DFT results

Within PBE, Zr4Ru7As6 in Im-3m is found to have a net spin moment of 0.00 Bohr magnetons per atom.
Within r2SCAN, Zn₃PtS₄ in Pm3̄m is found to have an E_f of -0.54 eV/atom.